Computed values

scheelite-type SrMoO4 (space group I41/a), Co substituting for Mo, 25% Co by DFT-r2SCAN → net spin moment of the cell 3 μB, largest spin moment on one atom 1.656 μB
Hf2W10Mo9C21 (space group P-62m), dopants far apart by DFT-HSE06 → density of states within about 0.4 eV of the Fermi level 0.242 states/eV per atom
MoPd5 (space group Cmmm) by DFT-HSE06 → density of states within about 0.2 eV of the Fermi level 0.554 states/eV per atom
ordered Hg0.25Zn0.75Te (space group P1), selenium incorporated on the tellurium sublattice (site 4 of 4), 1 in every 16 substituted by PET-OMAD-S (machine-learned potential) → substitution energy -0.27 eV
Mo3Co2NiSi3 (space group P3m1) by PET-OMat-S (machine-learned potential) → volume 14.4 Å³ per atom
LaOH(11-20) slab (space group R-3m), 10.0 Å thick by DFT-HSE06 → distance between the film's outermost nuclei 8.144 Å, shortest distance between two atoms 2.282 Å
Hf6TiC5N2 (space group Cm), neutral hafnium-site vacancy (site 6 of 6), supercell of 42 atoms by r2SCAN+SOC → density of states within about 0.4 eV of the Fermi level 0.155 states/eV per atom
CoPtNi2(100) slab (space group I4/mmm), 5.4 Å thick by DFT-r2SCAN (remark: doubtful) → density of states within about 0.2 eV of the Fermi level 1.091 states/eV per atom
Hf5Zr2N2 (space group C2/m), boron incorporated on the nitrogen sublattice, 1 in every 8 substituted by DFT-HSE06 (remark: doubtful: it includes the strain energy of another functional's geometry) → substitution energy 2.72 eV
AgAuSn (space group F-43m), neutral Au vacancy, 24-atom cell, from the pure elements by DFT-r2SCAN → formation energy 0.91 eV
Na6AsPS8 (space group Pm) by DFT-HSE06 → formation energy -0.88 eV per atom
Sc3RuGa2Al3 (space group P-62m) by DFT (LDA) (remark: doubtful: it includes the strain energy of another functional's geometry) → formation energy -0.67 eV per atom
Sn2SSeTe2 (space group C2/m), neutral selenium on the tin site (next to 2 S, 2 Se and 2 Te), supercell of 36 atoms by DFT (LDA) → density of states within about 0.4 eV of the Fermi level 0.309 states/eV per atom
Ni2H (space group P-3m1), neutral nickel-site vacancy, supercell of 27 atoms by DFT (LDA) → density of states within about 0.4 eV of the Fermi level 1.377 states/eV per atom, spin polarisation near the Fermi level -15.87 %, largest spin moment on one atom 0.218 μB
Mg2SeTe (space group R-3m), (11-20) surface, 10.0 Å film by DFT-r2SCAN → electron affinity 3.92 eV
Cd2HgTe3 (space group Cmc2_1) by PET-OMAD-S (machine-learned potential) → volume 34.4 Å³ per atom
ScCo2ZnGe2 (space group P-3m1), magnesium incorporated on the zinc sublattice, 1 in every 6 substituted by DFT-r2SCAN → substitution energy -0.02 eV
CdHg3Se2S2 (space group Cmm2) by Stillinger-Weber (force field) → volume 26.5 Å³ per atom
CdHgSSe(100) slab (space group Pmn2_1), 6.3 Å thick by DFT-HSE06 → mean distance to the nearest neighbour 2.515 Å, distance between the film's outermost nuclei 4.634 Å, shortest distance between two atoms 2.451 Å
1T-titanium(IV) selenide (space group P-3m1), calcium incorporated on the titanium sublattice, 1 in every 9 substituted by GFN1-xTB (tight binding) (remark: doubtful: it relaxed to a cell whose proportions differ from the given one's by over 8%) → density of states within about 0.4 eV of the Fermi level 1.127 states/eV per atom
Pt2CuZn(11-20) slab (space group R-3m), 8.3 Å thick by r2SCAN+SOC → work function 4.79 eV
ScPtPdZn (space group I-4m2), neutral platinum-site vacancy, supercell of 32 atoms by DFT-r2SCAN → density of states within about 0.4 eV of the Fermi level 0.406 states/eV per atom
Ga4B2As5Sb (space group P3m1), neutral arsenic on the boron site (site 2 of 2), supercell of 36 atoms by DFT-r2SCAN → mean outward shift of the defect site's first shell of neighbours 0.312 Å, largest shift of a host atom 0.386 Å
ScRu2Bi (space group Fm-3m), (110) surface, 6.8 Å film by mBEEF → work function 4.06 eV
ZrTiGe (space group I4/mmm) by optB88-vdW → density of states within about 0.2 eV of the Fermi level 0.987 states/eV per atom
Ta4VMn5(101) slab (space group P4/mmm), 11.7 Å thick by DFT-r2SCAN → work function 3.87 eV
Fr3IrF6(110) slab (space group Fm-3m), 6.8 Å thick by DFT-PBEsol (remark: doubtful: the cells may differ in a second way, such as a distortion that only some of them made, so their differences needn't come from the stated change) → ionization potential 3.12 eV
neptunium(III) chloride (space group P6_3/m) by LDA+U+SOC → calculated band gap 2.89 eV
TaW2Mo4 (space group I4mm) by DFT-PBEsol (remark: without LO-TO splitting) → highest zone-center phonon frequency 266 cm⁻¹
CrCuAl (space group P4/nmm), Zn substituting for Al, 1 in 8 by DFT-r2SCAN → substitution energy 0.70 eV
LiTaIrAl(110) slab (space group F-43m), 19.4 Å thick by DFT-r2SCAN → surface energy 2.47 J/m²
Au2Cu3(0001) slab (space group R-3m), 3.6 Å thick by HSE12 (remark: doubtful: it includes the strain energy of another functional's geometry) → surface energy 1.28 J/m² [experimental value: Cu0.6Au0.4 (alloy): mean surface energy 0.93 J/m² (1123 K)]